Simulation summary

Task: estimate the HSE06+D3(BJ) result for an O vacancy near the interface of amorphous HfO2 on monolayer WS2 (3.0 Å into the amorphous HfO2 from interface 2, at a site bonded to 4 Hf) (remark: one site in one model; this method missed its lab check).
Answer: isotropic hyperfine coupling constant A_iso of the 177Hf nucleus with the most spin density, charge state +1 110.0 MHz

Q: What does HSE06 give for an O vacancy with 2 N in place of 2 O beside it near the interface of orthorhombic HfO2(100) on amorphous SiO2 (d = 0.7 Å from interface 1, in the o-HfO2 region) (remark: one site in one model; the defect moves or rebonds away from this site; this method missed its lab check)?
A: The isotropic hyperfine coupling constant A_iso of the 177Hf nucleus with the most spin density, charge state -1 is 187.3 MHz.

Q: What does HSE06 give for oxygen vacancy with incorporated hydrogen near the interface between amorphous HfO2 and the amorphous Al2O3 beneath it (distance from interface 1 into the amorphous Al2O3: 0.9 Å) (remark: one site in one model; the passivant doesn't stay bonded at the defect; its depth differs with its charge; this method missed its lab check)?
A: The isotropic hyperfine coupling constant A_iso of the 177Hf nucleus with the most spin density, charge state +2 is 499.9 MHz.